{"formula": "ordered InAs0.625Sb0.375", "sg": "#6", "case": "(100) in-plane biaxial strain of +3%, no out-of-plane cell relaxation", "xc": "PET-OMat-S (machine-learned potential)", "energy relative to the unstrained structure [meV/atom]": 17.35, "average in-plane stress (tensile positive) [GPa]": 2.668}
{"formula": "Cr2SbP2", "sg": "#194", "xc": "r2SCAN+rVV10", "computed band gap [eV]": 0.0}